Computed values

interstitial As at the Σ5 (310)[001] symmetric tilt grain boundary in diamond-cubic Si, q = 0, 1 solute atom per 0.94 nm² | DFT (r2SCAN) (remark: not checked against measurements) | min E$_{seg}$ vs. interstitial solute in bulk Si (E$_{seg}$ < 0: segregation favored) -1.54 eV